Calculated properties

* F2(ads) on clean W(110), coverage 0.88 per nm², reacted: split into 2 × F (on W), 1 F-F bond opened: rev-vdW-DF2 shortest bond from adsorbate F to surface W 2.13 Å